Formula & System & Functional & Remark & Result \\
\hline
SiO$_2$(101) surface (α-cristobalite) bearing 4.9 OH/nm² as single silanols & reaction O-Hf(C5H5)(NMe2)2* + H2S → O-Hf(C5H5)(NMe2)(SH)* + HNMe2 (co-reactant's ligand exchange; following O-H* + HfCp(NMe2)3 → O-Hf(C5H5)(NMe2)2* + HNMe2; the grafted Hf is bonded to one O of the surface), lateral cell area of 1.63 nm² & transition-state theory on r2SCAN+rVV10 & this method missed its lab check on barriers; a lower path may exist & log10 of the gas-surface reaction rate in s⁻¹ per free site at a reactant gas pressure of 1 Torr and 100 °C -0.1; log10 of the gas-surface reaction rate in s⁻¹ per free site at a reactant gas pressure of 1 Torr and 200 °C 0.5; log10 of the gas-surface reaction rate in s⁻¹ per free site at a reactant gas pressure of 1 Torr and 300 °C 1.0; log10 of the gas-surface reaction rate in s⁻¹ per free site at a reactant gas pressure of 1 Torr and 400 °C 1.3; log k (base 10, s⁻¹) referenced to the adsorbed state, T = 100 °C 4.9; log k (base 10, s⁻¹) referenced to the adsorbed state, T = 200 °C 6.6 \\
otherwise hydrogen-terminated Si(001) 2x1 surface & reaction SiHCl3(g) → SiHCl2* + Cl* (dissociative adsorption; SiHCl2 goes to the C atom and Cl to the Si atom) at the two atoms of one dimer (bare Si and bare C), lateral cell area of 2.36 nm² & transition-state theory on RPBE//r2SCAN+rVV10 & r2SCAN+rVV10 missed its lab check on barriers & log10 of the gas-surface reaction rate in s⁻¹ per free site at a reactant gas pressure of 1 Torr and 400 °C -4.2; log10 of the gas-surface reaction rate in s⁻¹ per free site at a reactant gas pressure of 1 Torr and 600 °C -2.8; log10 of the gas-surface reaction rate in s⁻¹ per free site at a reactant gas pressure of 1 Torr and 800 °C -2.0; log10 of the gas-surface reaction rate in s⁻¹ per free site at a reactant gas pressure of 1 Torr and 1000 °C -1.4 \\
Cl-Si(111) surface & reaction SiH3(g) + Cl* → SiH3Cl(g) (abstraction by a radical) at a surface Si atom, lateral cell size 1.15 nm² & transition-state theory on HSE06-D3(BJ)//r2SCAN+rVV10 with a ωB97M-V cluster correction & r2SCAN+rVV10 missed its lab check on barriers; a barrierless path may exist & log10 of the pseudo-first-order rate constant (s⁻¹) for reaction of a free site with the gas at 1 Torr and 400 °C 2.7; log10 of the pseudo-first-order rate constant (s⁻¹) for reaction of a free site with the gas at 1 Torr and 600 °C 3.1; log10 of the pseudo-first-order rate constant (s⁻¹) for reaction of a free site with the gas at 1 Torr and 800 °C 3.4; log10 of the pseudo-first-order rate constant (s⁻¹) for reaction of a free site with the gas at 1 Torr and 1000 °C 3.6 \\
Ge(110):H & reaction Ge2H6(g) + H* → GeH3* + GeH4(g) (exchange with a surface group; the molecule's Ge atom gives one of its own H atoms to the leaving group, and takes the surface's) at a surface Ge atom, lateral cell area of 1.36 nm² & transition-state theory on r2SCAN+rVV10 & not checked against measurements & log10 of the gas-surface reaction rate in s⁻¹ per free site at a reactant gas pressure of 1 Torr and 300 °C -8.3; log10 of the gas-surface reaction rate in s⁻¹ per free site at a reactant gas pressure of 1 Torr and 400 °C -6.5; log10 of the gas-surface reaction rate in s⁻¹ per free site at a reactant gas pressure of 1 Torr and 500 °C -5.2; log k (base 10, s⁻¹) referenced to the adsorbed state, T = 300 °C 0.4; log k (base 10, s⁻¹) referenced to the adsorbed state, T = 400 °C 2.3; log k (base 10, s⁻¹) referenced to the adsorbed state, T = 500 °C 3.7 \\
(0001)-oriented beta-Si$_3$N$_4$ with surface concentrations of 6.0 NH$_2$/nm2 and 6.0 NH/nm2 & reaction N-SiH2I* + H → N-SiH2* + HI (ligand's removal by a hydrogen atom; following N-H* + SiH2I2 → N-SiH2I* + HI; the grafted Si is bonded to one NH of the surface), lateral cell size 1.50 nm² & transition-state theory on r2SCAN+rVV10 & not checked against measurements; the products lie above the transition state; the saddle may be that of another motion & log10 of the pseudo-first-order rate constant (s⁻¹) for reaction of a free site with the gas at 1 Torr and 100 °C 4.7; log10 of the pseudo-first-order rate constant (s⁻¹) for reaction of a free site with the gas at 1 Torr and 200 °C 5.0; log10 of the pseudo-first-order rate constant (s⁻¹) for reaction of a free site with the gas at 1 Torr and 300 °C 5.2; log10 of the pseudo-first-order rate constant (s⁻¹) for reaction of a free site with the gas at 1 Torr and 400 °C 5.4; decadic logarithm of the unimolecular rate constant (s⁻¹) for reaction of the adsorbed complex at 100 °C 10.0; decadic logarithm of the unimolecular rate constant (s⁻¹) for reaction of the adsorbed complex at 200 °C 10.7 \\
H/Si$_{0.5}$Ge$_{0.5}$(100)-(2×1) at a coverage of one H on each dimer atom & etch step (*Ge)Si(OH)3 + H2O(g) → *GeH + Si(OH)4(g) (H2O breaking the last Si-Ge back bond; once the site has reacted with 2 H2O), reaction site: Si, initial bonds to O: 1.63, 1.64 and 1.64 Å, to Ge: 2.39 Å, bond broken: 2.39 Å, cell area: 1.22 nm² & transition-state theory on HSE06-D3(BJ)//r2SCAN+rVV10 & r2SCAN+rVV10 missed its lab check on barriers; one random arrangement of the alloy & log₁₀[r(1 Torr, 25 °C)/s⁻¹] for reaction from the gas phase (r per free site) -13.3; log₁₀[r(1 Torr, 250 °C)/s⁻¹] for reaction from the gas phase (r per free site) -6.9; log₁₀[r(1 Torr, 600 °C)/s⁻¹] for reaction from the gas phase (r per free site) -3.5; decadic logarithm of the barrier-crossing rate constant in s⁻¹ from the adsorbed state at 25 °C -9.3; decadic logarithm of the barrier-crossing rate constant in s⁻¹ from the adsorbed state at 250 °C -0.4; decadic logarithm of the barrier-crossing rate constant in s⁻¹ from the adsorbed state at 600 °C 4.3 \\